Simulation summary

DFT-r2SCAN gives a substitutional silicon impurity at the arsenic site (Si_As) in ordered InP0.5As0.5 [R-3m, no. 166] (25% Si) a lattice constant a of 3.926 Å, a lattice constant c of 19.63 Å, a mean distance from the doped site to its 6 nearest neighbours of 2.845 Å and a change in volume per atom of -0.166 %.
DFT (LDA) gives a 2D form of NbS2 (niobium disulphide) [P63/mmc, no. 194] (3 layers) a work function of 6.4 eV.